Computed values

crystal, symmetry, system, method, result
W2SnS4Se2, Cm, "sheet, 1 monolayer", r2SCAN+D3(BJ), ⟨d_NN⟩ 2.463 Å; vertical height h between the lowest and highest atoms 3.450 Å; cell parameter a 3.331 Å; length of lattice vector b 17.85 Å
BaPdIn, P-62m, "(10-10) surface, 6.7 Å film", r2SCAN, ⟨d_NN⟩ 2.961 Å; height difference between the highest and lowest nuclei in the film 5.665 Å; shortest interatomic distance d_min 2.778 Å
CsRb4Br5, I4/mmm, "(110) surface, 3.5 Å film", HSE06, ⟨d_NN⟩ 3.477 Å; height difference between the highest and lowest nuclei in the film 0.000 Å; shortest interatomic distance d_min 3.447 Å
Rb2TiCl4Br2, I4/mmm, "(100) surface, 10.7 Å film", HSE06, ⟨d_NN⟩ 2.629 Å; height difference between the highest and lowest nuclei in the film 10.57 Å; shortest interatomic distance d_min 2.291 Å
IrAl3 (100), P4_2/mnm, 13.1-Å-thick slab, r2SCAN, ⟨d_NN⟩ 2.446 Å; height difference between the highest and lowest nuclei in the film 11.55 Å; shortest interatomic distance d_min 2.379 Å
Ag2In, I41/amd, "(001) surface, 12.6 Å film", r2SCAN, ⟨d_NN⟩ 2.917 Å; height difference between the highest and lowest nuclei in the film 10.77 Å; shortest interatomic distance d_min 2.878 Å
Ir3Pt, I4/mmm, "(100) surface, 3.8 Å film", r2SCAN, ⟨d_NN⟩ 2.585 Å; height difference between the highest and lowest nuclei in the film 2.265 Å; shortest interatomic distance d_min 2.572 Å
RbBrF6 (11-20), R-3m, 11.7-Å-thick slab, HSE06, ⟨d_NN⟩ 1.997 Å; height difference between the highest and lowest nuclei in the film 10.61 Å; shortest interatomic distance d_min 1.818 Å